DFT results

[SCAN+rVV10] ordered InAs0.25Sb0.75 (P-1), neutral Sb-on-As antisite, calculated in a cell of 32 atoms: near-Fermi-level density of states (DOS, window half-width ≈ 0.4 eV) = 0.530 states/eV per atom
[HSE06] Rh4Co (I4/m), neutral Co vacancy, supercell size: 30 atoms, chemical potential limit: Co-rich (remark: doubtful: it includes the strain energy of another functional's geometry): formation enthalpy = 2.20 eV